Computed values

- PdGe3P2 (space group P1): DFT-PBEsol volume 18 Å³ per atom
- Rb2CuAuCl6 (space group I4/mmm), neutral Cl-on-Au antisite, 40-atom cell: TASK (remark: doubtful) calculated gap between filled and empty levels 0.000 eV
- Zr₂AsN, (110) slab, thickness ≈ 8 Å, indexed as {100} in the underlying cubic cell, C substituted for the outermost As: DFT-PBEsol (remark: doubtful) density of states within about 0.2 eV of the Fermi level 0.331 states/eV per atom
- C11b Ti₂Pd, substitutional antimony on the palladium site, substituted fraction x = 1/9: r²SCAN+rVV10 substitution energy 0.6 eV
- Ag2CdSiS2Se2 (space group C2), As substituting for Se, 1 in 8: mBEEF (remark: doubtful: it includes the strain energy of another functional's geometry) substitution energy 1.4 eV
- ScGaAl, (001) film, about 8 Å thick (on the ordered crystal's own axes): PBEsol+SOC work function 3.4 eV
- trigonal NaSrCuF₆ (space group P312), neutral strontium self-interstitial, 27-atom supercell: DD-r²SCANH calculated gap between filled and empty levels 6.145 eV, net spin moment of the cell 4 μB, largest spin moment on one atom 1.462 μB
- monoclinic Ag₇Cu₂In₃ (space group Pm), substitutional tin on the indium site (12-fold site), substituted fraction x = 1/9: DFT-r2SCAN density of states within about 0.4 eV of the Fermi level 0.284 states/eV per atom